We ran r2SCAN+rVV10, calibrated on KSn(SO4)F (P-1) and found that its isomer shift δ(¹¹⁹Sn) is 3.67 mm/s.